Simulation summary

At the HSE06 level, orthorhombic manganese diantimonide (Pnnm) (remark: doubtful: it relaxed to a cell whose proportions differ from the given one's by over 8%; without LO-TO splitting) shows a highest Γ-point phonon frequency of 191 cm^-1. At the HISS+SOC level, IrRu (R-3m) shows a density of states N(E) averaged over approximately EF ± 0.2 eV of 0.671 states/eV per atom and a mean magnitude of the group velocity on the Fermi surface of 8.251 10⁵ m/s.